DFT results

BLYP gives CsBiO3 (Pm-3m) (remark: without LO-TO splitting) a highest zone-center phonon of 275 cm⁻¹.